Within r²SCAN, a Ga atom (neighbours O at 1.86, 1.88 and 1.88 Å; H at 1.57 Å; nearest metal Zn at 2.94 Å; 1.57 Å from the defect) at an O vacancy holding one H (charge -1; as H on metal; the missing O was bonded to 2 Ga and 2 Zn; nearest metals Ga at 1.8 Å, Zn at 2.5 Å, Ga at 2.9 Å, In at 3.3 Å and Zn at 3.5 Å) in low-density non-crystalline InGaZnO4 (mass density 5.24 g/cm³) (remark: not checked against measurements; a learned potential made the glass; it may ionize in a larger cell; metals trap two of the electrons, and in HSE06 such forms are almost never as stable as charge +1; includes a lasting rearrangement of the glass; without the cell's charged background, about 0.2 eV higher per unit of positive charge; with the core hole its sign may differ) is found to have an initial-state contribution to the Ga 1s binding energy shift from the average over Ga atoms in the defect-free film of -0.10 eV and an initial-state chemical shift of the Ga 1s XPS binding energy from the same atom's defect-free value of -0.24 eV.
Within r2SCAN+SOC, LuCoGe2 [Cmcm] (r²SCAN geometry, a < c < b setting) is found to have an average carrier speed at the Fermi level of 6.26 ×10⁵ m/s.
Within r2SCAN+rVV10, a top Al atom (originally bonded to 4 F and 2 O) carrying 2 Cl (the surface has 2 F fewer) on amorphous AlOF (in a rebuilt form of the surface, 1.39 nm² cell) (remark: a state may be metastable; one site of one small amorphous model) is found to have an Al Bader charge of 2.59 e, a total Bader charge on the ligands of -1.64 e, an Al atom outward displacement of -0.05 Å, a length of the shortest bond between Al and a surface atom of 1.83 Å and a number of bonds still linking the Al atom to the surface of 4.
Within B2GP-PLYP-D3(BJ)//ωB97X-D3(BJ), cleavage of the Mo(NH2)–Cl bond in gas-phase MoCl(NH2) (remark: not checked against measurements; a structure keeps a stray imaginary mode) is found to have a dissociation energy at 0 K of 4.50 eV.
The reaction AcOH → C2H3O2* + H* (by C-H scission; AcOH = acetic acid) on pristine Co(0001) (in-plane cell area 0.84 nm²) was studied in optB88-vdW//r2SCAN+rVV10 (remark: not checked against measurements), where its E(adsorbed products) − E(separated reactants) equals -0.58 eV.
Within GGA-PBEsol, w-Al0.75Sc0.25N:La with La at 2.08% of cation sites (zero external stress, random alloy modelled by one Al35Sc12LaN48 SQS, no domain walls) (remark: the same calculation in r2SCAN+rVV10 missed its lab check) is found to have a d33 of 17.8 pm/V, a d31 of -6.7 pm/V, a d15 of -3.8 pm/V and an effective piezoelectric coefficient d33,f of a clamped film along c of 10.36 pm/V.
Within B2GP-PLYP-D3(BJ)//ωB97X-D3(BJ), the gas-phase dissociative electron attachment e⁻ + ZnPh2 → ZnPh + Ph⁻ (remark: not checked against measurements) is found to have a thermochemical threshold at 0 K of 2.54 eV.
the reaction CH3Cl* → CH3* + Cl* on Ru/Si-terminated CsCl-type RuSi(110) was studied in r2SCAN+rVV10//rev-vdW-DF2 (remark: not checked against measurements), where its ΔE_r (each adsorbed species calculated separately) equals -0.50 eV.
interstitial H atom in the vicinity of the a-ZrO2/a-SiO2 interface (0.8 Å inside a-SiO2 from interface 1, coordinated by 1 O (q = +1) or 1 Zr (q = -1)) was studied in r²SCAN (remark: one site in one model; a metastable level in HSE06; includes a wider rearrangement of the stack; the H stays a proton, with its electrons on the stack's own atoms; not converged with the cell's size; the same calculation in HSE06 missed its lab check), where its Fermi level above the amorphous ZrO2 VBM at which charge states 0 and -1 have equal formation energy equals 1.94 eV.
Within ωB97M-V/SMD//B3LYP-D4, the third intermediate in the aqueous cleavage of the Si-O bond of Si(OH)2F-OSi(OH)3 (a cluster model of SiO2) by water (helped by H2PO4⁻) (3 further explicit waters, etchant at 1 mol/L, associative path; at this point: adduct) is found to have a Wiberg index of the scissile Si–O bond to the leaving group of 0.35, an IAO-derived charge of the silicon center of 1.93 e and an IAO-derived partial atomic charge on the O being displaced of -0.86 e.
Within rev-vdW-DF2//r2SCAN+rVV10, the reaction [C4H9O3P]H* + Hf(MeCp)2Me(OMe) → [C4H9O3P]Hf(MeCp)2(OMe)* + CH4 (Hf(MeCp)2Me(OMe) = methoxo(methyl)bis(methylcyclopentadienyl)hafnium) at a full inhibitor layer of butylphosphonic acid (bound by BuPO3H2 + OH* → PC4H10O3* + H2O; 3.3 per nm²), less one molecule per cell, on a-HfO2 (6.7 OH/nm²) (in-plane cell area 1.19 nm²) (remark: not checked against measurements; one patch of a glass that a learned potential made) is found to have an E(adsorbed products) − E(separated reactants) of -2.12 eV and an overall reaction energy, separated reactants to separated products of -1.92 eV.
Within LAK on r2SCAN geometries, interstitial H (charge 0; as H on metal; nearest metals Zn at 1.8 Å, Ga at 2.2 Å, In at 2.5 Å, Ga at 3.2 Å and Ga at 3.4 Å) in amorphous In-Ga-Zn oxide (In:Ga:Zn = 2:3:1) (remark: not checked against measurements; a learned potential made the glass; the structure isn't a minimum in HSE06; this form is never the stable one in HSE06) is found to have an overall ESR hyperfine broadening from In, Ga and H nuclei (standard deviation σ) of 21.0 mT, an overall ESR hyperfine broadening from In, Ga and H nuclei (standard deviation σ, single dominant nucleus excluded) of 15.2 mT and a normalized participation ratio of the spin density (~170-atom cell) of 0.024.